Calculated properties

Calculations on Y2TaNbSi2 (P-4m2) with r²SCAN yield a DOS within ~0.4 eV of EF of 0.727 states/eV per atom.

With LDA, we obtain for Zr substituting for Ti in Heusler TiCo2Al (Fm-3m) (1 in 8) a DOS within ~0.4 eV of EF of 0.737 states/eV per atom, a DOS spin polarization near EF of 14.83 %, a total spin moment ms of the cell of 5.196 Bohr magnetons and a highest spin moment of any atom of 0.358 Bohr magnetons.

Calculations on a Nb-on-Ta substitution (Nb(Ta)) in orthorhombic WTaSi (Pnma, No. 62) (1 in 8) with HSE06 yield a DOS within ~0.4 eV of EF of 0.482 states/eV per atom.

With optB86b-vdW, we obtain for an Al-on-Co substitution (Al(Co)) in tetragonal CoRhW₂ (I4/mmm, No. 139) (1 in 8) a DOS within ~0.4 eV of EF of 0.668 states/eV per atom.

Calculations on a Mn-on-Ni substitution (Mn(Ni)) (next to 12 Ni) in rhombohedral Ni₅Pd₃ (R3̄m, No. 166) (5% Mn) with PBEsol yield a DOS within ~0.4 eV of EF of 1.425 states/eV per atom, a DOS spin polarization near EF of -55.36 %, a total spin moment ms of the cell of 19.95 Bohr magnetons and a highest spin moment of any atom of 3.264 Bohr magnetons.

With optB88-vdW, we obtain for a Li-on-vanadium substitution (Li(V)) in D022 vanadium trialuminide (1 in 9) a DOS within ~0.4 eV of EF of 0.314 states/eV per atom.

Calculations on Si substituting for Ge in ZrCuGeAs (P4/nmm) (25% Si) with MS0 yield a DOS within ~0.4 eV of EF of 0.209 states/eV per atom.

Calculations on a neutral C interstitial in Pd6CuGa (P4/mmm) (32-atom cell) with LDA yield a DOS within ~0.4 eV of EF of 0.845 states/eV per atom.

With LDA, we obtain for orthorhombic MnV₂Ti (Immm, No. 71) a DOS within ~0.4 eV of EF of 1.042 states/eV per atom.

Calculations on a neutral Au-on-Mg antisite in Ca3Mg2Au3 (P63/mcm) (32-atom cell) with HSE06 yield a DOS within ~0.4 eV of EF of 0.443 states/eV per atom.

With PBEsol, we obtain for a neutral N interstitial in AgIn2 (Fm-3m) (24-atom cell) a DOS within ~0.4 eV of EF of 0.367 states/eV per atom.

With LDA, we obtain for a neutral Ta-site vacancy (V(Ta)) (site 1 of 3) in orthorhombic Nb₇Ta₅ (Cmmm, No. 65) (24-atom cell) a DOS within ~0.4 eV of EF of 1.345 states/eV per atom.

With r²SCAN, we obtain for a neutral Xe interstitial in Mg2TiGa (P4/mmm) (32-atom cell) a DOS within ~0.4 eV of EF of 0.552 states/eV per atom.

Calculations on orthorhombic CuZnMg₅Ca (Imm2, No. 44) with HSEsol yield a DOS within ~0.4 eV of EF of 0.401 states/eV per atom.

With WC, we obtain for a Cl-on-F substitution (Cl(F)) in elpasolite TiNaRb₂F₆ (1 in 24) a DOS within ~0.4 eV of EF of 0.369 states/eV per atom, a DOS spin polarization near EF of 99.15 %, a total spin moment ms of the cell of 4 Bohr magnetons and a highest spin moment of any atom of 0.910 Bohr magnetons.

With rVV10, we obtain for a neutral Se vacancy (next to 3 V) in PtV2Se6 (C2/m) (27-atom cell) a DOS within ~0.4 eV of EF of 0.482 states/eV per atom, a DOS spin polarization near EF of 47.69 %, a total spin moment ms of the cell of 7.956 Bohr magnetons and a highest spin moment of any atom of 1.464 Bohr magnetons.

Calculations on Lu substituting for Y in YCu4 (I4/mmm) (16.7% Lu) with r²SCAN yield a DOS within ~0.4 eV of EF of 0.432 states/eV per atom.

With rVV10, we obtain for a neutral Te antisite on the Mo site (Te(Mo)) (site 2 of 3) in monoclinic MnMo₆Te₆ (C2/m, No. 12) (26-atom cell) (remark: not the ground state) a DOS within ~0.4 eV of EF of 0.438 states/eV per atom, a DOS spin polarization near EF of -7.44 %, a total spin moment ms of the cell of 9.086 Bohr magnetons and a highest spin moment of any atom of 4.150 Bohr magnetons.

With r2SCAN+SOC, we obtain for Y substituting for Ba (9-fold site) in Ba5Al5P (P-6m2) (1 in 15) a DOS within ~0.4 eV of EF of 0.388 states/eV per atom.

With BEEF-vdW, we obtain for tetragonal InZr₂Hf (P4/mmm, No. 123) a DOS within ~0.4 eV of EF of 0.949 states/eV per atom.

With LDA, we obtain for a neutral Ge-site vacancy (V(Ge)) (site 2 of 4) in monoclinic Ni₇CoGe₄ (Pm, No. 6) (24-atom cell) a DOS within ~0.4 eV of EF of 0.726 states/eV per atom.

Calculations on Ca4Pd4AsP3 (Fmm2) with SOGGA yield a DOS within ~0.4 eV of EF of 0.442 states/eV per atom.

Calculations on a Cd-on-Cu substitution (Cd(Cu)) (next to 8 Al and 3 Ni) in trigonal Al₉Cu₄Ni₂ (P3̄m1, No. 164) (1 in 12) with r2SCAN+rVV10+SOC yield a DOS within ~0.4 eV of EF of 0.222 states/eV per atom.

With OFR2, we obtain for a Sb-on-Ge substitution (Sb(Ge)) in tetragonal TaYGe (P4/nmm, No. 129) (1 in 8) a DOS within ~0.4 eV of EF of 0.730 states/eV per atom.

With LAK, we obtain for cubic PdPtMgGe (F4̄3m, No. 216) a DOS within ~0.4 eV of EF of 0.422 states/eV per atom.

Calculations on a Ba-on-Sr substitution (Ba(Sr)) in tetragonal ScSrAs (I4/mmm, No. 139) (1 in 10) with r2SCAN+SOC yield a DOS within ~0.4 eV of EF of 0.980 states/eV per atom.

With HSE06, we obtain for orthorhombic W₅NbTa₃ (Imm2, No. 44) a DOS within ~0.4 eV of EF of 0.573 states/eV per atom and a mixing enthalpy with respect to I4/mmm Nb₄W₅ and I4/mmm Ta₄W₅ of 0.166 meV per atom.

Calculations on cubic TiAs (titanium arsenide) (P2₁3, No. 198) with r2SCAN+SOC yield a DOS within ~0.4 eV of EF of 0.474 states/eV per atom.

With HSE06, we obtain for a neutral Sc vacancy (site 2 of 2) in Sc3TiN4 (Cmmm) (32-atom cell) a DOS within ~0.4 eV of EF of 0.078 states/eV per atom.

With r²SCAN, we obtain for an Au-on-Mg substitution (Au(Mg)) in tetragonal AgPt₉Mg₂ (P4/mmm, No. 123) (1 in 8) a DOS within ~0.4 eV of EF of 0.743 states/eV per atom.

Calculations on Ti5FeN6 (C2/m) with r2SCAN+rVV10 (remark: not the ground state) yield a DOS within ~0.4 eV of EF of 0.385 states/eV per atom, a DOS spin polarization near EF of -13.06 % and a highest spin moment of any atom of 3.394 Bohr magnetons.

With GFN1-xTB (tight binding), we obtain for a P-on-Si substitution (P(Si)) (site 4 of 10) in trigonal SnGe₂Si₅ (P3m1, No. 156) (1 in 30) a DOS within ~0.4 eV of EF of 0.198 states/eV per atom.